First-principles data

crystal, space group, case, functional, remark, result
periclase (magnesia), -, F_O-F_O complex, r2SCAN, -, E(d = 4.21 Å) − E(nearest pair) for q = +2 (lowest found) -0.04 eV
(001) Li₂TaO₃ surface, Immm, "Li-terminated, with O beneath", r2SCAN, -, outward relaxation of surface Li atoms relative to the slab center -0.24 Å
Na4CdU3N8, R-3m, "interstitial H, in the growth that favours it most", r2SCAN with HSE06 band edges, -, formation energy (E_F = E_g/2) 0.59 eV
rock-salt potassium chloride, -, "K vacancy hopping, singly negative", r2SCAN, -, migration barrier for the shortest hop (4.45 Å) 0.67 eV
(112̄0) Zr₂Co₁₂P₇ surface, P6̄, "terminated by Zr (out of Zr₂P), with CoP and P beneath", r2SCAN, -, work function Φ 3.82 eV
Fe2Si, P-3m1, "(0001) surface, ending in Fe over Si", r2SCAN, -, work function Φ 3.91 eV
CaTiSiO5, C2/c, Ti on Ca's site, r2SCAN with HSE06 band edges, further charges may be stable, trap level E_t − E_v (2+/+) 2.95 eV; trap depth E_c − E_t (2+/+) 1.74 eV; trap level E_t − E_v (+/0) 4.68 eV; trap depth E_c − E_t (+/0) 0.00 eV
BaB₂Se₄, Cc, Seᵢ defect, HSE06, -, trap level E_t − E_v (2+/0) 0.52 eV; trap depth E_c − E_t (2+/0) 2.41 eV; trap level E_t − E_v (0/−) 2.25 eV; trap depth E_c − E_t (0/−) 0.67 eV; trap level E_t − E_v (−/2−) 2.37 eV; trap depth E_c − E_t (−/2−) 0.55 eV
Ta2VCr3, R-3m, "Cr migration by the vacancy mechanism, path: the easiest", r2SCAN on a learned potential's paths, -, diffusion energy barrier 1.39 eV
MgCrO4, Cmcm, Mg vacancy, r2SCAN with HSE06 band edges, -, trap level E_t − E_v (2+/+) 0.36 eV; trap depth E_c − E_t (2+/+) 3.43 eV; trap level E_t − E_v (−/2−) 1.57 eV; trap depth E_c − E_t (−/2−) 2.21 eV
(101̄1) CaCu5-type YbNi₅ surface, -, "terminated by a half layer of Ni, with Ni and YbNi₂ beneath", r2SCAN, -, direction-averaged surface stress (tensile positive) 0.9 N/m
(201) In₃Se₂S₂ surface, C2/m, "terminated by a half layer of In, with Se beneath", r2SCAN+rVV10, -, outward relaxation of surface In atoms relative to the slab center 0.26 Å